Computed values

rev-vdW-DF2 predicts that H2 on Mo(321) with 6.3 preadsorbed I atoms per nm² (in-plane cell area 1.11 nm²) (remark: an adsorbed state may be short-lived) has a hydrogen–hydrogen bond length in the adsorbate of 0.75 angstrom.